First-principles data

At the r2SCAN level, Li4ZnSeO6 (C2, No. 5) shows an electron effective mass m* of 0.71 m_e. At the r2SCAN level, ordered Ba0.25Ca0.75Pd2 (P3m1, No. 156) shows an average Bader volume per Ba atom of 23.0 Å3, an average Bader volume per Ca atom of 13.7 Å3 and an average Bader volume per Pd atom of 21.3 Å3. According to r2SCAN, Mn5ZnGa4 (P4/mmm, No. 123) has a C11 of 162 GPa, a C12 of 39.7 GPa, a C13 of 74.4 GPa, a C33 of 125 GPa, a C44 of 81.8 GPa and a C66 of 65.2 GPa. At the r2SCAN + spin-orbit coupling level, KCaAl2F9 (C2221, No. 20) shows a r2SCAN-calculated gap including spin-orbit effects of 8.35 eV. According to r2SCAN, YHf2Co2 (I4/mmm, No. 139) has an interband part of Im ε(ω) at a photon energy of 0.5 eV of 38, an interband part of Im ε(ω) at a photon energy of 0.75 eV of 37, an interband part of Im ε(ω) at a photon energy of 1 eV of 23, an interband part of Im ε(ω) at a photon energy of 1.25 eV of 25, an interband part of Im ε(ω) at a photon energy of 1.5 eV of 22 and an interband part of Im ε(ω) at a photon energy of 2 eV of 20. At the r2SCAN level, Sc4MgAg (P4/mmm) shows an unscreened free-carrier plasma energy ħω_p of 3.17 eV, a minimum unscreened plasma energy over polarizations of 2.57 eV, an energy of the lowest plasmon mode of 12.04 eV, a plasmonic quality factor −ε_1/ε_2 at 633 nm of 0.19, a solar absorptance of an opaque sample of 42 % and a visible light transmittance of a 10 nm film of 29 %. According to r2SCAN, AuIn8Bi2 (C2/m, No. 12) has a plasma energy ħω_p of 4.53 eV, an rms electron group velocity at E_F of 7.42 ×10⁵ m/s, a ρ_0λ product of 19.5 ×10⁻¹⁶ Ω m², a minimum plasma frequency of 3.15 eV, a maximum plasma energy ħω_p of 5.15 eV and a ρ × λ (best axis) of 15.1 ×10⁻¹⁶ Ω m². At the r2SCAN level, BiRuTe (P21/c, No. 14) shows a Te 5s orbital occupancy per atom of 1.7, a VBM-referenced center of mass of the occupied Te 5s partial DOS of -11.93 eV, a Te 5p orbital occupancy per atom of 4.0 and a VBM-referenced center of mass of the occupied Te 5p partial DOS of -3.83 eV. According to r2SCAN+rVV10, CaPuBr4 (C2/m, No. 12) has a Pu-site μ_spin magnitude (incl. SOC) of 5.30 μ_B and a net spin magnetisation including spin-orbit coupling of 5.87 μB per formula unit. According to r2SCAN, Y2FeAlC (P4/mmm, No. 123) has a C11 of 200 GPa, a C12 of 19.2 GPa, a C13 of 42.1 GPa, a C33 of 237 GPa, a C44 of 64.7 GPa and a C66 of 24.2 GPa. At the HSE06 level, Cs2UF8 (Imm2, No. 44) shows a theoretical electronic band gap of 4.63 eV. At the r2SCAN+rVV10 level, KAgCeBr6 (P-31c, No. 163) shows a density of states effective mass for electrons of 38 m_e, a conduction band effective density of states N_c at room temperature of 5.9e+21 cm⁻³, a ΔE to next CB of 0.00 eV, an effective mass of holes of 17 m_e, an effective hole mass for density of states calculations of 17 m_e and a valence band effective density of states N_v at room temperature of 1.7e+21 cm⁻³. According to r2SCAN, Y4Pd3Al16 (P4/mmm, No. 123) has an average interband contribution to Im(ε) in the 800–2500 nm range of 32. At the r2SCAN shifted to the HSE06 gap level, Ca2CuRh3O8 (Cm, No. 8) shows an index of refraction for b-polarized light (589 nm) of 1.70, a principal refractive index at 589 nm (6° from a) of 1.66 and a n (λ = 589 nm, E nearly ⊥ ab) of 2.33. According to r2SCAN+rVV10 shifted to the HSE06 gap, Cs3H2I (P-3m1, No. 164) has a direct absorption edge (α = 1 μm⁻¹) of 3.71 eV, a theoretical absorption onset energy minus bandgap of 0.07 eV, a direct absorption edge (α = 10 μm⁻¹) of 4.27 eV, a coefficient of direct absorption for 589 nm light of 0.00 per μm and a limiting efficiency of a 0.5-micrometre-thick solar cell based on the direct absorption spectrum of 0.5 %. According to r2SCAN+rVV10 shifted to the HSE06 gap, C13H10NO2P (C2, No. 5) has a direct absorption edge (α = 1 μm⁻¹) of 4.46 eV, a theoretical absorption onset energy minus bandgap of 0.08 eV, a direct absorption edge (α = 10 μm⁻¹) of 4.84 eV, a coefficient of direct absorption for 589 nm light of 0.00 per μm and a limiting efficiency of a 0.5-micrometre-thick solar cell based on the direct absorption spectrum of 0.0 %.